Calculations on LiBe4In4Al5Si6N20 in Pc with G0W0 with the Wannier-Mott model (from r2SCAN) (remark: estimated for the indirect exciton, with the direct one at 4.99 eV, and with the binding by the Wannier-Mott model) yield a calculated optical gap by G0W0 and the Bethe-Salpeter equation of 4.80 eV.
Calculations on SSbSeTl in P2_1/m, no. 11 with vdW-DF-cx yield an energy of formation of -0.33 eV per atom.
Calculations on Al2CoSi2 in C2/m, no. 12 with DFT (r2SCAN) yield a volume of 13.9 Å³ per atom.
Calculations on NaN3 in R-3m with hybrid DFT (HSE06) yield a calculated least direct gap of 5.81 eV.